Computed values

MS-PBEl run on Ti3IrRh2(101) surface (P4/mmm, #123), 8.4 Å thick film finished: calculated energy band gap = 0.00 eV
HISS run on rhombohedral indium oxide(11-20) surface, 11.0 Å thick film finished: calculated energy band gap = 2.87 eV [expt.: bulk In2O3 (corundum (α), R-3c): optical gap = 3.7 eV]
DFT-HSE06 run on WNi2, (110) slab, roughly 11 Å in thickness, corresponding to a {111} face of the cubic parent finished: calculated energy band gap = 0.00 eV
DFT-HSE06 run on Al5As2Sb3 (Cm, #8) finished: calculated energy band gap = 1.67 eV
HISS run on KAg2VO4 (I-42m) finished: calculated energy band gap = 3.52 eV
DFT-r2SCAN run on TaFeRhZn (F-43m) finished: calculated energy band gap = 0.00 eV
WC run on La4AgAl(101) surface (P4/mmm, #123), 10.9 Å thick film finished: calculated energy band gap = 0.00 eV
DFT-r2SCAN run on Y5SiSe5(010) surface (C2/m, #12), 8.5 Å thick film finished: calculated energy band gap = 0.00 eV
DFT-PBEsol run on SnGe3STe3 (Pm, #6) (remark: doubtful: the gap is so narrow that the bands may be crossed or inverted) finished: calculated energy band gap = 0.07 eV
DFT-HSE06 run on In5AlAs3Sb3(110) surface (Amm2, #38), 8.2 Å thick film finished: calculated energy band gap = 0.00 eV
HISS run on TaTi5In2 (I4/mmm) finished: calculated energy band gap = 0.00 eV
GW (G0W0@HSE06) run on boron phosphide (P6_3/mmc, #194) finished: calculated energy band gap = 1.31 eV [expt.: BP (zinc blende, F-43m): band gap = 2.0 eV]
SCAN+rVV10 run on HfPdGa2 (Pnma, #62) finished: calculated energy band gap = 0.00 eV
DFT-PBEsol run on SnGe8C (Cm, #8) finished: calculated energy band gap = 0.00 eV
r2SCAN+rVV10 run on WAlO4(110) surface (C2/m, #12), 9.7 Å thick film finished: calculated energy band gap = 1.32 eV
DFT (LDA) run on alpha-cristobalite GeO2 (P41212), (101) surface, 12.3 Å film finished: calculated energy band gap = 3.39 eV [expt.: bulk GeO2 (rutile, P42/mnm): optical gap = 5.35 eV (direct-allowed transition)]